Computed values

AlCu3La2 (space group P6_3/mmc), (10-10) facet, 14.4 Å film / GGA-PBEsol / density of states within about 0.2 eV of the Fermi level 0.593 states/eV per atom
NiDySi2 (space group Cmcm) / HSE (remark: not the ground state) / density of states within about 0.2 eV of the Fermi level 0.282 states/eV per atom / spin polarisation near the Fermi level -1.96 % / largest spin moment on one atom 5.057 μB
La2AuZnSi2 (space group P-6m2), (11-20) surface, 8.5 Å film / HSEsol / density of states within about 0.2 eV of the Fermi level 0.576 states/eV per atom
GaIn2Mg3Ca3, slab cut parallel to the (10-10) plane, about 14 Å thick (on the ordered crystal's own axes), with Sr for the outermost Ca / r²SCAN (remark: doubtful) / density of states within about 0.2 eV of the Fermi level 0.550 states/eV per atom
AuAg5 (space group P4/mmm), (110) surface, 4.1 Å film / r²SCAN / density of states within about 0.2 eV of the Fermi level 0.259 states/eV per atom
SnPtMg2 (space group P6_3/mmc), (0001) facet, 4.2 Å film / GGA-PBEsol (remark: doubtful) / density of states within about 0.2 eV of the Fermi level 0.369 states/eV per atom
NiCoMo2Si2 (space group R3m), (11-20) facet, 7.7 Å film / HSE12s / density of states within about 0.2 eV of the Fermi level 0.613 states/eV per atom
MoW2Ta (space group Imm2), (0 1 0) facet, 4.5 Å film / r²SCAN / density of states within about 0.2 eV of the Fermi level 1.157 states/eV per atom
Au2AgSn4 (space group R-3m), (10-11) surface, 7.8 Å film / GGA-PBEsol (remark: doubtful: this method may have relaxed the cell to another structure than the given one) / density of states within about 0.2 eV of the Fermi level 0.442 states/eV per atom
Ti4MoNi (space group P4/mmm) / WC / density of states within about 0.2 eV of the Fermi level 1.432 states/eV per atom
IrRuSrSi2 (space group I-4m2), (1 0 0) facet, 6.2 Å film / LDA / density of states within about 0.2 eV of the Fermi level 0.648 states/eV per atom
Sr3Au2Sn (space group P4/mmm), (110) surface, 10.7 Å film / HSE / density of states within about 0.2 eV of the Fermi level 0.456 states/eV per atom
Al3ZnCa3Ge2 (space group P-62m), (10-10) facet, 6.0 Å film / r²SCAN+SOC / density of states within about 0.2 eV of the Fermi level 0.824 states/eV per atom
Ni5Pd (space group P-6m2), (11-20) facet, 7.6 Å film / GGA-PBEsol / density of states within about 0.2 eV of the Fermi level 1.645 states/eV per atom / spin polarisation near the Fermi level -78.88 % / largest spin moment on one atom 0.840 μB
AlRu6Ti5 (space group Immm), (0 0 1) facet, 19.3 Å film / GGA-PBEsol / density of states within about 0.2 eV of the Fermi level 0.425 states/eV per atom
Cs2HgF6 (space group Fm-3m), (110) surface, 9.6 Å film / mBEEF (remark: doubtful: the cells may be in different spin or electronic states, so their differences needn't come from the stated change) / density of states within about 0.2 eV of the Fermi level 1.119 states/eV per atom
NbSi (space group P2_13), (0 0 1) facet, 10.0 Å film / r²SCAN+rVV10 / density of states within about 0.2 eV of the Fermi level 0.518 states/eV per atom
ScTeSe (space group Cmcm) / LDA / density of states within about 0.2 eV of the Fermi level 0.303 states/eV per atom
TiMg (space group P4/nmm), (1 0 1) facet, 10.9 Å film / r²SCAN+rVV10 / density of states within about 0.2 eV of the Fermi level 0.676 states/eV per atom
Pb3Ba (space group R-3m), (0001) facet, 14.3 Å film / rev-vdW-DF2 / density of states within about 0.2 eV of the Fermi level 0.547 states/eV per atom
AgAuLaGe2 (space group I-4m2), (1 0 0) facet, 6.5 Å film / HISS / density of states within about 0.2 eV of the Fermi level 0.339 states/eV per atom
Ca2Ag (space group I4/mmm), (100) surface, 9.2 Å film / GGA-PBEsol (remark: doubtful) / density of states within about 0.2 eV of the Fermi level 0.861 states/eV per atom
Al2Y4La (space group R-3m), (10-11) facet, 13.5 Å film / LDA / density of states within about 0.2 eV of the Fermi level 1.458 states/eV per atom
NiCoLaP2 (space group I-4m2) / GGA-PBEsol / density of states within about 0.2 eV of the Fermi level 0.881 states/eV per atom / spin polarisation near the Fermi level -28.23 % / shear modulus (Hill average) 45.85 GPa / Young's modulus (Hill average) 121.5 GPa / elastic constant C11 240.3 GPa / elastic constant C12 61.48 GPa